Simulation summary

At the r2SCAN level, an O atom (of a hydroxyl; neighbours Zn at 2.03 Å (which has 3 O), In at 2.26 Å (5 O), In at 2.27 Å (6 O); H at 0.987 Å; 0.99 Å from the defect) at an O vacancy holding two H (charge +2; as one H on metal and a hydroxyl; the missing O was bonded to 3 In and 1 Zn; nearest metals In at 1.8 Å, Zn at 2.0 Å, In at 2.4 Å, In at 2.6 Å and Ga at 3.5 Å) in InGaZnO4 (amorphous) (remark: such values missed their lab check; a learned potential made the glass; includes a lasting rearrangement of the glass) shows a NQCC C_Q for ¹⁷O of -5.22 MHz and a η (EFG) of 0.12.
At the LAK on r2SCAN geometries level, an O atom (bonded to 3 Ga; to 1 In and 2 Ga without the defect; 2.37 Å from the defect) at an O vacancy holding two H (charge 0; as two H on metals; the missing O was bonded to 4 Ga; nearest metals Ga at 1.6 Å, Ga at 2.1 Å, Ga at 2.3 Å, Ga at 2.3 Å and Ga at 3.2 Å) in a-In-Ga-O (cation ratio In:Ga = 1:2) (remark: such values missed their lab check; a learned potential made the glass) shows a NQCC C_Q for ¹⁷O of -3.36 MHz.
According to r2SCAN, an O atom (of a hydroxyl; neighbours In at 2.32 Å (which has 6 O), In at 2.34 Å (6 O), In at 2.36 Å (6 O); H at 0.972 Å; 0.97 Å from the defect) at interstitial H (charge +1; as a hydroxyl; nearest metals In at 2.6 Å, In at 2.6 Å, In at 2.7 Å, In at 3.1 Å and In at 3.3 Å) in amorphous In-Ga-Zn oxide (In:Ga:Zn = 3:1:2) (remark: such values missed their lab check; a learned potential made the glass) has a NQCC C_Q for ¹⁷O of -5.68 MHz and a η (EFG) of 0.43.
According to LAK on r2SCAN geometries, an O atom (bonded to 1 Ga and 2 Zn; 1.63 Å from the defect) at interstitial H (charge -1; as a hydroxyl; nearest metals Zn at 2.3 Å, Zn at 2.3 Å, Zn at 2.5 Å, In at 2.6 Å and Ga at 2.7 Å) in amorphous multicomponent oxide with In, Ga and Zn cations in a mole ratio of 5:1:6 (remark: such values missed their lab check; a learned potential made the glass; it may ionize in a larger cell; metals trap two of the electrons, and in HSE06 such forms are almost never as stable as charge +1; includes a lasting rearrangement of the glass) has a NQCC C_Q for ¹⁷O of 2.60 MHz.
At the HSE06 on r2SCAN geometries level, an O atom (bonded to 3 In and 1 Zn; 3.20 Å from the defect) at interstitial H (charge +1; as a hydroxyl; nearest metals In at 2.6 Å, In at 2.7 Å, Zn at 2.7 Å, Zn at 2.8 Å and Zn at 3.0 Å) in amorphous multicomponent oxide with In, Ga and Zn cations in a mole ratio of 2:1:2 (remark: such values missed their lab check; a learned potential made the glass) shows a NQCC C_Q for ¹⁷O of 3.38 MHz.
At the HSE06 on r2SCAN geometries level, an O atom (neighbours In at 2.06 Å (which has 5 O), In at 2.10 Å (5 O), In at 2.13 Å (5 O); 2.61 Å from the defect) at an O vacancy (charge 0; the missing O was bonded to 2 In and 2 Ga; nearest metals Ga at 1.5 Å, Ga at 1.7 Å, In at 2.3 Å, In at 2.4 Å and Ga at 3.4 Å) in amorphous multicomponent oxide with In, Ga and Zn cations in a mole ratio of 4:1:1 (remark: such values missed their lab check; a learned potential made the glass; the structure isn't a minimum in HSE06) shows a NQCC C_Q for ¹⁷O of 4.78 MHz and a η (EFG) of 0.24.
At the HSE06 on r2SCAN geometries level, an O atom (bonded to 2 In and 2 Zn at 1.93 to 2.30 Å) in a-In-Zn-O (cation ratio In:Zn = 1:1) (defect-free, quenched sample 1) (remark: such values missed their lab check; a learned potential made the glass; the sign means little, as η is near 1) shows a NQCC C_Q for ¹⁷O of -1.24 MHz.
At the HSE06 on r2SCAN geometries level, an O atom (bonded to 1 In and 2 Ga at 1.81 to 2.13 Å) in amorphous multicomponent oxide with In, Ga and Zn cations in a mole ratio of 2:2:1 (defect-free, quenched sample 6) (remark: such values missed their lab check; a learned potential made the glass) shows a NQCC C_Q for ¹⁷O of 5.64 MHz.
At the r2SCAN level, an O atom (bonded to 3 In and 1 Zn; to 3 In without the defect; 3.86 Å from the defect) at interstitial H (charge -1; as a hydroxyl; nearest metals Zn at 2.4 Å, Zn at 2.4 Å, In at 2.7 Å, In at 2.7 Å and Ga at 2.7 Å) in amorphous multicomponent oxide with In, Ga and Zn cations in a mole ratio of 5:1:3 (remark: such values missed their lab check; a learned potential made the glass; it may ionize in a larger cell; metals trap two of the electrons, and in HSE06 such forms are almost never as stable as charge +1) shows a NQCC C_Q for ¹⁷O of 2.21 MHz and a η (EFG) of 0.66.
According to HSE06 on r2SCAN geometries, an O atom (bonded to 4 Zn; 3.16 Å from the defect) at an O vacancy holding one H (charge -1; as H on metal; the missing O was bonded to 1 In and 3 Zn; nearest metals In at 1.4 Å, Zn at 1.8 Å, Zn at 2.1 Å, Zn at 2.7 Å and Zn at 3.3 Å) in amorphous In-Zn oxide (In:Zn = 1:3) (remark: such values missed their lab check; a learned potential made the glass; it may ionize in a larger cell; metals trap two of the electrons, and in HSE06 such forms are almost never as stable as charge +1) has a NQCC C_Q for ¹⁷O of 1.94 MHz.
At the r2SCAN level, an O atom (bonded to 1 In and 2 Ga; 1.60 Å from the defect) at interstitial H (charge -1; as a hydroxyl; nearest metals Ga at 2.3 Å, In at 2.5 Å, Ga at 2.6 Å, In at 2.8 Å and Ga at 2.9 Å) in amorphous In-Ga-Zn oxide (In:Ga:Zn = 1:2:1) (remark: such values missed their lab check; a learned potential made the glass; it may ionize in a larger cell; metals trap two of the electrons, and in HSE06 such forms are almost never as stable as charge +1; includes a lasting rearrangement of the glass) shows a NQCC C_Q for ¹⁷O of 4.59 MHz and a η (EFG) of 0.08.
At the HSE06 on r2SCAN geometries level, an O atom (bonded to 2 In and 1 Ga; 2.49 Å from the defect) at interstitial H (charge -1; as H on metal; nearest metals Zn at 1.7 Å, Zn at 1.8 Å, In at 2.1 Å, In at 3.1 Å and In at 3.3 Å) in amorphous multicomponent oxide with In, Ga and Zn cations in a mole ratio of 2:1:1 (remark: such values missed their lab check; a learned potential made the glass; usually not the lowest form at this charge) shows a NQCC C_Q for ¹⁷O of 4.74 MHz.
At the HSE06 on r2SCAN geometries level, an O atom (bonded to 1 Ga and 3 Zn; 3.31 Å from the defect) at an O vacancy holding one H (charge -1; as H on metal; the missing O was bonded to 1 In, 1 Ga and 2 Zn; nearest metals Zn at 1.6 Å, In at 1.6 Å, Zn at 2.1 Å, Zn at 2.4 Å and Ga at 2.9 Å) in amorphous In-Ga-Zn oxide (In:Ga:Zn = 1:1:4) (remark: such values missed their lab check; a learned potential made the glass; it may ionize in a larger cell; metals trap two of the electrons, and in HSE06 such forms are almost never as stable as charge +1; the sign means little, as η is near 1) shows a NQCC C_Q for ¹⁷O of -2.31 MHz.
At the HSE06 on r2SCAN geometries level, an O atom (bonded to 2 In and 2 Ga; 2.65 Å from the defect) at an O vacancy (charge +2; the missing O was bonded to 2 In and 1 Ga; nearest metals Ga at 1.8 Å, In at 2.5 Å, In at 2.6 Å, In at 2.9 Å and In at 3.4 Å) in a-In-Ga-O (cation ratio In:Ga = 2:1) (remark: such values missed their lab check; a learned potential made the glass; includes a lasting rearrangement of the glass) shows a NQCC C_Q for ¹⁷O of 4.09 MHz.
At the HSE06 on r2SCAN geometries level, an O atom (bonded to 3 Ga at 1.80 to 1.97 Å) in amorphous Ga-Zn oxide (Ga:Zn = 5:1) (defect-free, quenched sample 1) (remark: such values missed their lab check; a learned potential made the glass) shows a NQCC C_Q for ¹⁷O of 3.34 MHz.
According to r2SCAN with semicore states, an O atom (bonded to 1 In, 1 Ga and 1 Zn at 1.79 to 2.12 Å) in amorphous multicomponent oxide with In, Ga and Zn cations in a mole ratio of 1:3:2 (defect-free, quenched sample 5) (remark: such values missed their lab check; a learned potential made the glass) has a NQCC C_Q for ¹⁷O of 5.71 MHz.
According to LAK on r2SCAN geometries, an O atom (bonded to 3 Ga at 1.88 to 1.95 Å) (the lower in coupling of 2 such) in a-In-Ga-O (cation ratio In:Ga = 1:5) (defect-free, quenched sample 2) (remark: such values missed their lab check; a learned potential made the glass) has a NQCC C_Q for ¹⁷O of 4.05 MHz.
At the LAK on r2SCAN geometries level, an O atom (bonded to 4 In at 2.12 to 2.34 Å) in amorphous In2O3 (defect-free, quenched sample 3) (remark: such values missed their lab check; a learned potential made the glass) shows a NQCC C_Q for ¹⁷O of 2.15 MHz.
At the r2SCAN level, an O atom (bonded to 4 Zn; 3.96 Å from the defect) at interstitial H (charge +1; as a hydroxyl; nearest metals Zn at 2.4 Å, Zn at 2.6 Å, Zn at 2.6 Å, Zn at 2.6 Å and Zn at 2.7 Å) in a-Ga-Zn-O (cation ratio Ga:Zn = 1:5) (remark: such values missed their lab check; a learned potential made the glass) shows a NQCC C_Q for ¹⁷O of 1.56 MHz and a η (EFG) of 0.18.
According to LAK on r2SCAN geometries, an O atom (neighbours Zn at 2.02 Å (which has 4 O), In at 2.15 Å (5 O), In at 2.17 Å (5 O), In at 2.22 Å (6 O); H at 2.26 Å; 2.26 Å from the defect) at interstitial H (charge -1; as H on metal; nearest metals In at 1.7 Å, In at 2.2 Å, Zn at 2.3 Å, Zn at 3.4 Å and In at 3.5 Å) in amorphous In-Ga-Zn oxide (In:Ga:Zn = 10:1:1) (remark: such values missed their lab check; a learned potential made the glass; usually not the lowest form at this charge; includes a lasting rearrangement of the glass) has a NQCC C_Q for ¹⁷O of -2.58 MHz and a η (EFG) of 0.22.